When monoclinic Pd₃PtGeSi₃ (Pm, #6) is calculated with RPBE, the density of states N(E) averaged over approximately EF ± 0.4 eV is 0.264 states/eV per atom.
We ran PBEsol on a Ta substitutional on Lu (Ta_Lu) in fluorite-type lutetium dihydride (Fm-3m, #225) (site fraction 1/8) and found that its density of states N(E) averaged over approximately EF ± 0.4 eV is 0.202 states/eV per atom.
When a Ga substitutional on Si (Ga_Si) (site 4 of 4) in monoclinic SnSi₄C₃Ge₂ (Cm, #8) (site fraction 1/12) is calculated with PBE+D3(BJ), the density of states N(E) averaged over approximately EF ± 0.4 eV is 0.165 states/eV per atom.
When cubic Ti₃Pt (Pm-3n, #223) is calculated with SCAN, the density of states N(E) averaged over approximately EF ± 0.4 eV is 1.058 states/eV per atom.
When Mg substituting for Bi in BiTaSe4 (P-6m2) (under -1.5% of biaxial strain in the (0001) plane, 1 in 4) is calculated with PBE+D3(BJ), the density of states N(E) averaged over approximately EF ± 0.4 eV is 0.652 states/eV per atom.
When neutral interstitial C (Cᵢ) in cubic MoZn₇ (Fm-3m, #225) (32-atom host supercell) is calculated with PBEsol, the density of states N(E) averaged over approximately EF ± 0.4 eV is 0.252 states/eV per atom.
When orthorhombic PtNiGe₂ (Pmn2₁, #31) is calculated with PBEsol, the density of states N(E) averaged over approximately EF ± 0.4 eV is 0.310 states/eV per atom.
We ran RPBE on a Cl substitutional on B (Cl_B) in hexagonal MgBC (P-6m2, #187) (doped with 25% chlorine) (remark: doubtful: the average over energy may be far from the value at the Fermi level itself, and can even change the other way) and found that its density of states N(E) averaged over approximately EF ± 0.4 eV is 0.005 states/eV per atom.
We ran PBEsol on LaYCuO4 (I4mm) and found that its density of states N(E) averaged over approximately EF ± 0.4 eV is 0.130 states/eV per atom.
We ran PBEsol on a N substitutional on C (N_C) in chromium gallium carbide MAX phase (doped with 12.5% nitrogen) and found that its density of states N(E) averaged over approximately EF ± 0.4 eV is 0.930 states/eV per atom.
We ran r²SCAN+D3(BJ)-ATM on triclinic HfZrTi₂Si₄ (P-1, #2) and found that its density of states N(E) averaged over approximately EF ± 0.4 eV is 0.335 states/eV per atom.
We ran PBE on trigonal Ag₃Cu₄Al₃ (P3m1, #156) and found that its density of states N(E) averaged over approximately EF ± 0.4 eV is 0.252 states/eV per atom.
We ran WC on MoAlGe (P3212) and found that its density of states N(E) averaged over approximately EF ± 0.4 eV is 0.478 states/eV per atom.
When a neutral Co vacancy (V_Co) in orthorhombic CoPt₂NiAl₄ (Amm2, #38) ((001) biaxial strain ε = +1.5% (indexed on the ordered crystal's axes), 32 atoms per cell) is calculated with vdW-DF-cx, the density of states N(E) averaged over approximately EF ± 0.4 eV is 0.451 states/eV per atom, the electron spin polarization in an energy window around EF is -1.27 %, the total spin magnetic moment of the cell is 0.617 Bohr magnetons and the highest spin moment of any atom is 0.322 Bohr magnetons.
We ran PBEsol on a neutral As antisite on the Sb site (As_Sb) (site 2 of 5) in rhombohedral InGa₆As₂Sb₅ (R3m, #160) (42-atom host supercell) and found that its density of states N(E) averaged over approximately EF ± 0.4 eV is 0.051 states/eV per atom.
When a neutral Ti-on-W antisite in TiNbW2Al12 (I4/mmm) (32-atom cell) is calculated with PBE, the density of states N(E) averaged over approximately EF ± 0.4 eV is 0.288 states/eV per atom.
We ran GFN1-xTB (tight binding) on a Sb substitutional on Mo (Sb_Mo) (site 1 of 2) in orthorhombic NbWMo₂S₈ (Pmm2, #25) (site fraction 1/4) (remark: doubtful: it relaxed to a cell whose proportions differ from the given one's by over 8%) and found that its density of states N(E) averaged over approximately EF ± 0.4 eV is 0.297 states/eV per atom.
We ran PBE on a Ge substitutional on Si (Ge_Si) in tetragonal LuRu₂Si₂ (I4/mmm, #139) (site fraction 1/10) and found that its density of states N(E) averaged over approximately EF ± 0.4 eV is 0.484 states/eV per atom.
We ran PBE on a W substitutional on Ti (W_Ti) in cubic ZnTiIr₂ (Fm-3m, #225) (doped with 12.5% tungsten) (remark: doubtful) and found that its density of states N(E) averaged over approximately EF ± 0.4 eV is 0.374 states/eV per atom.
When monoclinic HfRu₂IrO₈ (P2/m, #10) is calculated with rev-vdW-DF2, the density of states N(E) averaged over approximately EF ± 0.4 eV is 0.584 states/eV per atom.
When TaFe3 (Fm-3m) is calculated with PBEsol, the density of states N(E) averaged over approximately EF ± 0.4 eV is 0.613 states/eV per atom, the electron spin polarization in an energy window around EF is -4.45 %, the GH is 93.51 GPa, the E_VRH is 248.4 GPa, the Γ-point frequency of the computational cell's topmost phonon branch is 247.8 cm^-1 and the highest spin moment of any atom is 2.542 Bohr magnetons.
We ran PBEsol on monoclinic molybdenum diarsenide (C2/m, #12) and found that its density of states N(E) averaged over approximately EF ± 0.4 eV is 0.386 states/eV per atom.
When a neutral C interstitial in Ru2CoNi3Al6 (Cmmm) (36-atom cell) is calculated with r2SCAN, the density of states N(E) averaged over approximately EF ± 0.4 eV is 0.386 states/eV per atom.
When the (11-20) surface plane of NiAs-type AuSn (6.5 Å thick film) is calculated with LDA, the density of states N(E) averaged over approximately EF ± 0.4 eV is 0.586 states/eV per atom.